DFT results

When Zr4FeCoAs2 (Pm) is calculated with r²SCAN, the electrons per atom (filled shells, As 4s) is 1.5, the band centre from the Fermi level (filled shells, As 4s) is -11.98 eV, the electrons per atom (filled shells, As 4p) is 3.8 and the band centre from the Fermi level (filled shells, As 4p) is -4.12 eV. We ran r²SCAN on VPu2Na3Se6 (#12) and found that its electrons per atom (filled shells, Pu 6d) is 2.2, its electrons per atom (filled shells, Pu 5f) is 5.2, its band centre from the Fermi level (filled shells, Pu 5f) is -1.09 eV, its electrons per atom (filled shells, V 3d) is 3.6, its band centre from the Fermi level (filled shells, V 3d) is -1.20 eV and its electrons per atom (filled shells, Se 4p) is 4.7. We ran r²SCAN on IrCoLa4 (#65) and found that its electrons per atom (filled shells, La 5d) is 2.1, its band centre from the Fermi level (filled shells, La 5d) is -1.85 eV, its electrons per atom (filled shells, La 4f) is 0.2, its band centre from the Fermi level (filled shells, La 4f) is -1.85 eV, its electrons per atom (filled shells, Co 3d) is 8.0 and its band centre from the Fermi level (filled shells, Co 3d) is -1.62 eV. When Sn2InK2Cl7 (#44) is calculated with r²SCAN+rVV10, the electrons per atom (filled shells, K 3p) is 6.0, the band centre from the valence band top (filled shells, K 3p) is -13.09 eV, the electrons per atom (filled shells, In 5s) is 2.0, the band centre from the valence band top (filled shells, In 5s) is -2.58 eV, the electrons per atom (filled shells, In 5p) is 0.6 and the electrons per atom (filled shells, Sn 5s) is 1.9.